At the r2SCAN+rVV10 level, a surface Ti atom (bonded to H and 9 Ti; level with the adsorbate-free surface's top heavy atom; one of 2 alike) beside reacted MeOH (split into CH3O (on Ti) and H (on Ti)) on uncovered (0001) face of titanium (surface concentration Γ = 0.84 nm⁻²) (remark: other products may be lower) shows a d_Ti-H of 1.97 angstrom, a Ti-Ti bond length (min) of 2.76 angstrom and a max. Ti-Ti bond distance of 3.01 angstrom. According to rev-vdW-DF2, Ir(C2H4) adsorbed on Ir(100) has a shortest bond from adsorbate Ir to surface Ir of 2.52 angstrom, a longest Ir-C bond length in the adsorbate of 2.16 angstrom, an adsorbate C–H bond length of 1.09 angstrom and a C-C bond length of the adsorbed species of 1.43 angstrom. According to r2SCAN on HSE06 geometries, substitutional Cr on the Sn site (CrSn) in rutile SnO2 (space group P4_2/mnm, tetragonal) (charge +1, spin 1/2, about D2h symmetry, nucleus: Sn with 6 O at 2.05 to 2.14 Å, 3.72 Å from the atom with the most spin, mean of 4 alike) (remark: the ground state is unsure) has a Voronoi spin population of the atom of 0.002 electrons. At the r2SCAN level, N on Si's site with added H near the SiO2/Si(001) interface, model 3 (7.3 Å deep in Si, measured from interface 1) (remark: one site in one model; the passivant doesn't stay bonded at the defect; not checked against measurements) shows an energy of the passivation reaction with respect to free H2 molecules, for a Fermi level at the center of the Si bandgap (negative values exothermic) of -0.61 eV. According to LDA, ZnO, layered hexagonal, buckling suppressed by constraint, cation-site dopants Li (4.17%) and Al (4.17%) (cell and ions relaxed to zero stress, single Zn44Li2Al2O48 SQS cell) (remark: not checked against measurements) has a unit-cell dimension a of 3.359 angstrom and a c of 4.397 angstrom. According to r2SCAN+rVV10//rev-vdW-DF2, HCOO(ads) on Rh(211) at a preadsorbed hfac coverage of 1.7 nm⁻² (1.78 nm² cell, hfac: hexafluoroacetylacetonate) (remark: the same calculation in rev-vdW-DF2 missed its lab check on clean surfaces; the layer has a lower arrangement that the search missed; the search may have missed a lower arrangement of the layer; the slab's lower magnetic state isn't used) has an E_form (ref. H2O(g), CH4(g), H2(g)) of 0.78 eV. According to HSE06, Ti on Mg's site next to a vacancy of Mg in MgO (space group Fm-3m) (charge +2, spin 1, about C2v symmetry, nucleus: Mg with 6 O at 2.00 to 2.24 Å, 2.24 Å from the atom with the most spin, mean of 2 alike) (remark: HSE06, which gave the structure, may spread the hole too far) has an e²qQ/h for ²⁵Mg of 5.59 MHz, an asymmetry parameter of the electric-field-gradient (EFG) tensor of 0.09, a Voronoi spin population of the atom of 0.007 electrons, an integrated s spin density inside the atomic PAW sphere of -0.002 electrons, a site-projected net spin of p character (PAW sphere) of 0.001 electrons and a d-orbital spin population in the atom's PAW sphere of 0.002 electrons. At the r2SCAN on r2SCAN+rVV10 geometries level, a C atom (bonded to 2 O and C) of intact adsorbed EtCOOH on fluorinated monoclinic HfO2(-111) surface (18.3 F/nm²) (surface concentration Γ = 0.76 nm⁻²) (remark: the surface is metastable, as it has a lower form; a bond of the surface opens; less sure, as electrons probably drifted into a level that the hole pulls down) shows a final-state Bader charge of C, including the core-hole charge of 0.50 e and a Bader electrons gained by the adsorbate upon core-hole creation (overestimates the charge transfer) of 0.15. According to TASK, an O vacancy near an interface of the HfO2/SiO2/Si(001) stack (0.4 Å into amorphous SiO2 from interface 3 (second SiO2/HfO2 interface), site bonded to 2 Hf and 1 Si) (remark: one site in one model; one charge is only metastable; not converged with the cell's size; the same calculation in HSE06 missed its lab check) has a (+2/0) charge transition level above the Si VBM of -0.46 eV. According to r2SCAN, substitutional W on the Ge site at the 30° Shockley partial dislocation in Ge (space group Fd-3m, cubic) (Burgers vector 1/6⟨112⟩, line along ⟨110⟩, glide plane (111), core structure: glide set, with its core atoms paired along the line, one defect per 16.1 Å of line) (remark: this method missed its lab check in Si) has an E_b to the dislocation (q = 0, E_b > 0 attractive) of 0.26 eV. According to r2SCAN, a Mg–Li defect pair (Mg_{Zn}–Li_{i}) in B4 ZnO (charge +1, Cs symmetry, local vibrational mode: the 5th highest of 5, in a phonon gap) has a proportion of the vibrational mode's kinetic energy localised on the magnesium of the defect of 0.36, a normalized kinetic energy distribution (KED) weight in the mode for a neighboring O atom 1.92 Å away from the defect's Li of 0.17, a mode KE fraction on one nearby Zn of 0.04, a kinetic energy fraction of the mode localized on a Zn neighbor at 2.40 Å from the defect Li of 0.04, a proportion of the vibrational mode's kinetic energy localised on the lithium of the defect of 0.03 and a squared amplitude of the normalised mass-weighted eigenvector on a Zn atom 2.47 Å from the defect Li, larger of 2 such values of 0.03. At the r2SCAN level, substitutional W on the Al site at the Al3Sc(111)/Ti(0001) coincidence interface (replacing one Al atom 3.6 Å from the interface, one solute per 0.87 nm², 1:4 commensurate surface cells, twist angle 0°, in-plane strains of -1.6% and -1.6% in Ti) (remark: not checked against measurements; an idealized interface, with no sites tried inside the Ti) shows a segregation energy from substitutional solution in the Al3Sc bulk (negative when the solute is bound) of -0.02 eV. At the r2SCAN level, a vacant arsenic site near the boundary between the HfO2 overlayer and gallium-terminated GaAs(001) (4.7 Å deep in GaAs, measured from interface 1 (upper cation-terminated (001) face of GaAs against HfO2), 4 Ga neighbours) (remark: one site in one model; a metastable level in HSE06; the same calculation in HSE06 missed its lab check) shows an energy of the +1/0 transition level relative to the valence-band edge of GaAs of 0.45 eV. According to r2SCAN+rVV10//rev-vdW-DF2, the surface reaction SiH4_ads → SiH3_ads + H_ads on Ti5Si3(0001), Si/Ti termination (remark: not checked against measurements; run without spin, with rev-vdW-DF2's change with spin added; the program warned about an electronic state) has a reaction energy with each species adsorbed separately of -1.08 eV. At the r2SCAN+rVV10 level, the reaction Sc(Me2amd)2* + H(Me2amd)(g) → Sc(Me2amd)3* + H* (on O) (Me2amd = N,N'-dimethylacetamidinate) at a top Sc atom (originally bonded to 5 O) on bare bixbyite Sc2O3(111) surface (simulation cell with a 1.67 nm² cross-section parallel to the surface) (remark: not checked against measurements; a state may be metastable) shows an energy of reaction for ligand uptake of -0.18 eV. At the PBEsol on HSE06 geometries level, Mg on Al's site next to Zn on Al's site in wurtzite AlN (space group P63mc) (charge +1, spin 3/2, about C1 symmetry, nucleus: Zn with 4 N at 1.92 to 2.07 Å, part of the defect, 4.92 Å from the atom with the most spin) (remark: the ground state is unsure; the isotropic part lacks core polarization) shows an isotropic part of the zinc-67 hyperfine coupling of -16.9 MHz and an axial component (A∥ − A_iso)/2 of the ⁶⁷Zn hyperfine tensor of -0.78 MHz. At the PBE0-D3(BJ)/SMD//B3LYP-D4 with 12 explicit outer waters level, the aqueous-phase complex formation equilibrium [Ti(H2O)6]³⁺ + H3SiO4⁻ ⇄ [Ti(H3SiO4)(H2O)5]²⁺ + H2O (ligand, in any protonation state: silicate) (remark: the same calculation in ωB97M-V/SMD missed its lab check; the method's mean absolute error on like measurements is 3.3 log units) shows a log10 of the complex formation constant at 25 °C of 8.5. According to transition-state theory on PBEsol with r2SCAN+rVV10's prefactor, one Mg adatom on Si(111):Cl (one Cl on each surface Si) (remark: the same calculation in r2SCAN+rVV10 missed its lab check on barriers; the adatom is metastable, as it's lower once it enters or rearranges the surface) has a single-path hopping rate in the most favorable direction at 25 °C of 9.7e+07 s⁻¹, a single-path hopping rate in the most favorable direction at 100 °C of 8.9e+08 s⁻¹, a single-path hopping rate in the most favorable direction at 250 °C of 1.1e+10 s⁻¹ and a single-path hopping rate in the most favorable direction at 400 °C of 4.4e+10 s⁻¹. At the HSE06 + transition-state theory with r2SCAN prefactors level, H interstitial in amorphous In-W-O (In:W = 14:1) (averaged across sites) (remark: a learned potential made the glass; not checked against measurements) shows an order of magnitude (log10) of the per-second rate at which the proton moves to another O by its lowest-barrier hop at 100 °C, charge state +1 of 5.8, an order of magnitude (log10) of the per-second rate at which the proton moves to another O by its lowest-barrier hop at 250 °C, charge state +1 of 7.8 and an order of magnitude (log10) of the per-second rate at which the proton moves to another O by its lowest-barrier hop at 400 °C, charge state +1 of 9.0. At the HSE06 on r2SCAN geometries level, a Ga atom (neighbours O at 1.84, 1.89, 1.89, 1.93 and 2.23 Å; nearest metal Ga at 2.86 Å; 3.77 Å from the defect) at an O vacancy (charge +2; the missing O was bonded to 3 Ga; nearest metals Ga at 2.1 Å, Ga at 2.6 Å, Ga at 2.7 Å, Ga at 2.9 Å and Ga at 3.8 Å) in amorphous Ga-Zn oxide (Ga:Zn = 5:1) (remark: such values missed their lab check; a learned potential made the glass; includes a lasting rearrangement of the glass) shows a NQCC C_Q for Ga-71 of -15.5 MHz and an EFG tensor asymmetry of 0.67. At the r2SCAN level, an O atom (bonded to 2 In and 2 Ga; to 2 In and 1 Ga without the defect; 2.59 Å from the defect) at an O vacancy with one H 3.6 Å away (charge -1; as H on metal; the missing O was bonded to 1 In and 2 Ga; the metals nearest to the vacant site are In at 1.5 Å, Ga at 1.7 Å, In at 2.5 Å, Ga at 3.0 Å and Ga at 3.3 Å) in amorphous indium-gallium oxide (1:2 In:Ga) (remark: not checked against measurements; a learned potential made the glass; metals trap two of the electrons, and in HSE06 such forms are almost never as stable as charge +1; without the cell's charged background, about 0.2 eV higher per unit of positive charge; with the core hole its sign may differ) shows an initial-state ΔBE(O 1s) vs. the O mean in the defect-free film of 0.49 eV and an initial-state ΔBE(O 1s) vs. the same atom without the defect of 0.91 eV. According to DD-PBE0 on HSE06 geometries, a P–S defect pair (PSi–SO) in low quartz (SiO2) (charge 0, spin 1/2, about C1 symmetry, nucleus: Si with 4 O at 1.61 to 1.63 Å, 3.09 Å from the atom with the most spin) (remark: this charge is never the stable one) has a Voronoi spin population of the atom of 0.003 electrons. According to r2SCAN, N on O's site near the interface of amorphous Al2O3 on amorphous InGaZn4O7 (0.3 Å into the amorphous Al2O3 from interface 1, at a site bonded to 1 Al + 1 Ga + 2 Zn, Fermi level at the VBM of amorphous InGaZn4O7, against N2 molecules and O2 molecules) (remark: one site in one model; includes a wider rearrangement of the stack; not checked against measurements) has a formation energy (q = 0) of 4.62 eV. According to LAK ΔSCF on r2SCAN geometries, an In atom (neighbours O at 2.06, 2.13, 2.13, 2.14 and 2.23 Å; nearest metal In at 3.14 Å; 2.22 Å from the defect) at an O vacancy (charge +2; the missing O was bonded to 2 In and 1 Ga; nearest metals Ga at 2.1 Å, In at 2.2 Å, In at 2.3 Å, In at 3.1 Å and Zn at 3.4 Å) in amorphous In-Ga-Zn oxide (In:Ga:Zn = 3:1:1) (remark: not checked against measurements; a learned potential made the glass; without the cell's charged background, about 0.2 eV higher per unit of positive charge) has an In 3d BE shift vs. mean In BE of the defect-free film of 0.21 eV.